Task: estimate the PBE0-D3(BJ) on r²SCAN+rVV10 geometries result for the reaction Si-CH3 + H2S → Si-SH + CH4 of one molecule with one Si-CH3 bond in hydrogenated amorphous silicon carbide (SiC:H) with 42% H (modelled as Si40C44H60) (at one 1.85 Å bond picked for a low transition state, with the attacked Si bonded to 4 C, and the leaving C to 3 H and 1 Si at angles of 105°, 111° and 116° to the bond) (remark: the glass is a bond-switching model).
Answer: calculated zone-center band gap of the bare supercell before adding the molecule 4.57 eV, calculated Γ-point band gap of the supercell in the pre-reaction complex 4.59 eV, calculated zone-centre energy gap of the cell at the reaction's saddle point 4.50 eV and calculated supercell band gap at Γ in the product state 4.55 eV

Task: estimate the PBE0-D3(BJ) on r²SCAN+rVV10 geometries result for the reaction P=O + HCl → P(Cl)-OH of one molecule with one P=O bond in BPSG dielectric containing three boron and two phosphorus atoms per 14 silicon atoms (represented by Si28B6P4O75) (at one 1.46 Å bond picked as typical, with the attacked P bonded to 4 O, and the double bond's O to 1 P) (remark: the glass is a bond-switching model).
Answer: calculated zone-center band gap of the bare supercell before adding the molecule 7.78 eV

Q: What does PBE0-D3(BJ) on r²SCAN+rVV10 geometries give for the reaction In-O + H2 → In-H + H-O of one molecule with one In-O bond in amorphous InGaZnO4 (at one 2.2 Å bond picked for a low transition state, with the attacked In bonded to 5 O, and the leaving O to 2 Zn and 2 In at angles of 103°, 104° and 105° to the bond) (remark: a learned potential made the glass; reducing the cations instead may be far more favourable)?
A: The calculated zone-centre energy gap of the cell at the reaction's saddle point is 3.30 eV and the calculated supercell band gap at Γ in the product state is 3.51 eV.

Task: estimate the r²SCAN+rVV10 result for the reaction In-O + HCl → In-Cl + H-O of one molecule with one In-O bond in amorphous In2O3 (at one 2.24 Å bond picked as typical, with the attacked In bonded to 6 O, and the leaving O to 4 In at angles of 90°, 110° and 167° to the bond) (remark: a learned potential made the glass).
Answer: calculated zone-center band gap of the bare supercell before adding the molecule 1.13 eV

Task: estimate the PBE0-D3(BJ) on r²SCAN+rVV10 geometries result for the reaction Ga-O + HF → Ga-F + H-O of one molecule with one Ga-O bond in Ga2O3 in non-crystalline form (at one 1.9 Å bond picked as typical, with the attacked Ga bonded to 4 O, and the leaving O to 3 Ga at angles of 101° and 137° to the bond) (remark: a learned potential made the glass; the molecule falls apart with no barrier).
Answer: calculated supercell band gap at Γ in the product state 4.45 eV

Task: estimate the r²SCAN+rVV10 result for the reaction Na-O + NH3 → Na-NH2 + H-O of one molecule with one Na-O bond in amorphous Na2Si2O5 (at one 2.28 Å bond picked as typical, with the attacked Na bonded to 5 O, and the leaving O to 1 Si and 3 Na at angles of 86°, 99° and 134° to the bond) (remark: a learned potential made the glass).
Answer: calculated zone-center band gap of the bare supercell before adding the molecule 4.21 eV, calculated Γ-point band gap of the supercell in the pre-reaction complex 4.02 eV, calculated zone-centre energy gap of the cell at the reaction's saddle point 3.07 eV and calculated supercell band gap at Γ in the product state 2.85 eV

Q: What does PBE0-D3(BJ) on r²SCAN+rVV10 geometries give for the reaction Ge-Ge + H2O → Ge-OH + H-Ge of one molecule with one Ge-Ge bond in GeSe in non-crystalline form (at one 2.47 Å bond picked as typical, with the attacked Ge bonded to 2 Se and 2 Ge, and the leaving Ge to 2 Se and 2 Ge at angles of 91°, 102° and 151° to the bond) (remark: a learned potential made the glass)?
A: The calculated zone-center band gap of the bare supercell before adding the molecule is 1.97 eV, the calculated Γ-point band gap of the supercell in the pre-reaction complex is 1.93 eV, the calculated zone-centre energy gap of the cell at the reaction's saddle point is 1.88 eV and the calculated supercell band gap at Γ in the product state is 1.95 eV.

Q: What does r²SCAN+rVV10 give for the reaction Mg-O + HF → Mg-F + H-O of one molecule with one Mg-O bond in MgAl2O4 in non-crystalline form (at one 2.32 Å bond picked as typical, with the attacked Mg bonded to 6 O, and the leaving O to 2 Al and 2 Mg at angles of 84°, 91° and 134° to the bond) (remark: a learned potential made the glass)?
A: The calculated zone-center band gap of the bare supercell before adding the molecule is 3.99 eV.

Task: estimate the PBE0-D3(BJ) on r²SCAN+rVV10 geometries result for the reaction B-C + HBr → B-Br + H-C of one molecule with one B-C bond in amorphous SiBCN containing 8 atomic percent hydrogen (modeled as Si28B24N54C8H10) (at one 1.55 Å bond picked as typical, with the attacked B bonded to 2 N and 1 C, and the leaving C to 2 B and 2 Si at angles of 99°, 111° and 118° to the bond) (remark: the glass is a bond-switching model; this glass's gap and easiest reactions may be those of defects).
Answer: calculated zone-center band gap of the bare supercell before adding the molecule 4.09 eV

Q: What does PBE0-D3(BJ) on r²SCAN+rVV10 geometries give for the reaction Si-O + NH3 → Si-NH2 + H-O of one molecule with one Si-O bond in amorphous HfSiO4 (at one 1.59 Å bond picked for a low product, with the attacked Si bonded to 4 O, and the leaving O to 1 Si and 1 Hf at an angle of 103° to the bond) (remark: a learned potential made the glass; the highest of 2 saddles)?
A: The calculated zone-centre energy gap of the cell at the reaction's saddle point is 6.12 eV.

Task: estimate the PBE0-D3(BJ) on r²SCAN+rVV10 geometries result for the reaction Zr-O + H2S → Zr-SH + H-O of one molecule with one Zr-O bond in amorphous ZrO2 (at one 2.18 Å bond picked as typical, with the attacked Zr bonded to 7 O, and the leaving O to 3 Zr at angles of 102° and 103° to the bond) (remark: a learned potential made the glass; the attacked bond doesn't fully break; a higher saddle may lie on the way).
Answer: calculated zone-centre energy gap of the cell at the reaction's saddle point 5.64 eV

Task: estimate the PBE0-D3(BJ) on r²SCAN+rVV10 geometries result for the reaction Zr-O + H2 → Zr-H + H-O of one molecule with one Zr-O bond in Zr2Al2O7 in non-crystalline form (at one 2 Å bond picked for a low product, with the attacked Zr bonded to 6 O, and the leaving O to 3 Zr at angles of 103° and 126° to the bond) (remark: a learned potential made the glass).
Answer: calculated zone-center band gap of the bare supercell before adding the molecule 6.20 eV and calculated Γ-point band gap of the supercell in the pre-reaction complex 6.32 eV

Q: What does PBE0-D3(BJ) on r²SCAN+rVV10 geometries give for the reaction Si-O + HBr → Si-Br + H-O of one molecule with one Si-O bond in OSG (SiCOH) with one methyl group per three Si atoms (modeled as Si30C10O55H30) (at one 1.62 Å bond picked for a low transition state, with the attacked Si bonded to 4 O, and the leaving O to 2 Si at an angle of 122° to the bond) (remark: the glass is a bond-switching model; the attacked bond doesn't fully break)?
A: The calculated zone-centre energy gap of the cell at the reaction's saddle point is 6.47 eV and the calculated supercell band gap at Γ in the product state is 7.40 eV.

Q: What does PBE0-D3(BJ) on r²SCAN+rVV10 geometries give for the reaction Ta-O + HBr → Ta-Br + H-O of one molecule with one Ta-O bond in amorphous Ta2O5 (at one 1.9 Å bond picked as typical, with the attacked Ta bonded to 6 O, and the leaving O to 3 Ta at angles of 125° and 140° to the bond) (remark: a learned potential made the glass; the molecule splits at another bond first; the attacked bond doesn't fully break)?
A: The calculated supercell band gap at Γ in the product state is 5.09 eV.

Q: What does PBE0-D3(BJ) on r²SCAN+rVV10 geometries give for the reaction S-S + CH3OH → S-OCH3 + H-S of one molecule with one S-S bond in GeS2 in non-crystalline form (at one 2.06 Å bond picked for a low product, with the attacked S bonded to 1 S and 1 Ge, and the leaving S to 1 S and 1 Ge at an angle of 95° to the bond) (remark: a learned potential made the glass)?
A: The calculated zone-center band gap of the bare supercell before adding the molecule is 3.00 eV, the calculated Γ-point band gap of the supercell in the pre-reaction complex is 3.08 eV and the calculated supercell band gap at Γ in the product state is 3.09 eV.

Task: estimate the PBE0-D3(BJ) on r²SCAN+rVV10 geometries result for the reaction Al-O + HCl → Al-Cl + H-O of one molecule with one Al-O bond in HfAl2O5 in non-crystalline form (at one 1.68 Å bond picked as typical, with the attacked Al bonded to 4 O, and the leaving O to 2 Al at an angle of 139° to the bond) (remark: a learned potential made the glass).
Answer: calculated zone-center band gap of the bare supercell before adding the molecule 6.43 eV

Task: estimate the PBE0-D3(BJ) on r²SCAN+rVV10 geometries result for the reaction Si-Si + HBr → Si-Br + H-Si of one molecule with one Si-Si bond in a-Si:H with 10 at.% H (H12Si108 model) (at one 2.29 Å bond picked as typical, with the attacked Si bonded to 1 H and 3 Si, and the leaving Si to 4 Si at angles of 103°, 113° and 123° to the bond) (remark: a learned potential made the glass).
Answer: calculated zone-center band gap of the bare supercell before adding the molecule 2.23 eV and calculated Γ-point band gap of the supercell in the pre-reaction complex 2.18 eV

Task: estimate the PBE0-D3(BJ) on r²SCAN+rVV10 geometries result for the reaction Si-C + HBr → Si-Br + H-C of one molecule with one Si-C bond in amorphous SiOCN with 11% H (modelled as Si40O40N18C10H14) (at one 1.98 Å bond picked for a low transition state and for a low product, with the attacked Si bonded to 2 O, 1 N and 1 C, and the leaving C to 2 H and 2 Si at angles of 97°, 109° and 140° to the bond) (remark: the glass is a bond-switching model).
Answer: calculated zone-center band gap of the bare supercell before adding the molecule 6.46 eV, calculated Γ-point band gap of the supercell in the pre-reaction complex 6.47 eV, calculated zone-centre energy gap of the cell at the reaction's saddle point 4.85 eV and calculated supercell band gap at Γ in the product state 6.55 eV

Q: What does PBE0-D3(BJ) on r²SCAN+rVV10 geometries give for the reaction Si-O + H2S → Si-SH + H-O of one molecule with one Si-O bond in amorphous Si36F8O68 representing fluorosilicate glass (SiOF) with 7 at.% F (at one 1.63 Å bond picked for a low product, with the attacked Si bonded to 4 O, and the leaving O to 2 Si at an angle of 128° to the bond) (remark: the glass is a bond-switching model)?
A: The calculated zone-center band gap of the bare supercell before adding the molecule is 8.41 eV, the calculated Γ-point band gap of the supercell in the pre-reaction complex is 6.32 eV, the calculated zone-centre energy gap of the cell at the reaction's saddle point is 5.93 eV and the calculated supercell band gap at Γ in the product state is 6.70 eV.

Task: estimate the PBE0-D3(BJ) on r²SCAN+rVV10 geometries result for the reaction La-O + HBr → La-Br + H-O of one molecule with one La-O bond in LaAlO3 in non-crystalline form (at one 2.67 Å bond picked as typical, with the attacked La bonded to 7 O, and the leaving O to 1 Al and 3 La at angles of 100°, 102° and 103° to the bond) (remark: a learned potential made the glass).
Answer: calculated zone-center band gap of the bare supercell before adding the molecule 6.00 eV

Task: estimate the PBE0-D3(BJ) on r²SCAN+rVV10 geometries result for the reaction Hf-O + H2O → Hf-OH + H-O of one molecule with one Hf-O bond in La2Hf2O7 in non-crystalline form (at one 2.27 Å bond picked as typical, with the attacked Hf bonded to 6 O, and the leaving O to 2 Hf and 2 La at angles of 90°, 97° and 171° to the bond) (remark: a learned potential made the glass).
Answer: calculated zone-center band gap of the bare supercell before adding the molecule 6.05 eV

Task: estimate the r²SCAN+rVV10 result for the reaction Si-O + CH3OH → Si-OCH3 + H-O of one molecule with one Si-O bond in phosphosilicate glass (PSG) with P:Si = 1:8 (Si32P4O74 model) (at one 1.63 Å bond picked for a low transition state, with the attacked Si bonded to 4 O, and the leaving O to 1 P and 1 Si at an angle of 155° to the bond) (remark: the glass is a bond-switching model).
Answer: calculated zone-center band gap of the bare supercell before adding the molecule 5.85 eV, calculated Γ-point band gap of the supercell in the pre-reaction complex 5.83 eV, calculated zone-centre energy gap of the cell at the reaction's saddle point 5.25 eV and calculated supercell band gap at Γ in the product state 5.88 eV

Q: What does PBE0-D3(BJ) on r²SCAN+rVV10 geometries give for the reaction Ti-O + NH3 → Ti-NH2 + H-O of one molecule with one Ti-O bond in TiSi2O6 in non-crystalline form (at one 1.82 Å bond picked for a low transition state, with the attacked Ti bonded to 4 O, and the leaving O to 2 Ti at an angle of 131° to the bond) (remark: a learned potential made the glass)?
A: The calculated zone-center band gap of the bare supercell before adding the molecule is 5.93 eV, the calculated Γ-point band gap of the supercell in the pre-reaction complex is 5.76 eV and the calculated supercell band gap at Γ in the product state is 5.59 eV.

Task: estimate the PBE0-D3(BJ) on r²SCAN+rVV10 geometries result for the reaction Y-O + HCl → Y-Cl + H-O of one molecule with one Y-O bond in amorphous Y2O3 (at one 2.19 Å bond picked for a low transition state, with the attacked Y bonded to 6 O, and the leaving O to 3 Y at angles of 113° and 124° to the bond) (remark: a learned potential made the glass).
Answer: calculated zone-center band gap of the bare supercell before adding the molecule 5.98 eV